We ran RPBE on interstitial B at the Σ5 (310)[001] symmetric tilt grain boundary in fluorite CoSi2 (1.12 solute atoms per nm²) (remark: not checked against measurements; a lower structure may exist) and found that its E<sub>seg</sub> (best site, relative to the matching site in bulk CoSi<sub>2</sub>, negative if bound) is -2.37 eV.